First-principles data

| formula | space group | system | method | intrinsic resistivity at 300 K [μΩ·cm] | experiment |
|---|---|---|---|---|---|
| rhombohedral Ag2RhBa | R3m | - | DFT-PBEsol | 12.9 | - |
| tetragonal ZnLa3N | P4/mmm | - | DFT-PBEsol | 37.9 | - |
| NbTi2Mo5 | I4/mmm | on the lattice of NbW2Mo5 | DFT-PBEsol | 9.5 | - |
| cubic InZn2Ca | Fm-3m | - | DFT (r2SCAN) | 9.7 | - |
| bcc Mo | - | - | DFT (r2SCAN) | 5.4 | resistivity 5.17 μΩ cm (273 K) |
| trigonal RuTa3N4 | P-3m1 | constrained to the Mo3RuN4 lattice | DFT (r2SCAN) | 63.7 | - |
| AuNi2Si | I4/mcm | - | DFT-PBEsol | 19.5 | - |
| Sc3TiSn2N2 | P3m1 | - | DFT-PBEsol | 17.1 | - |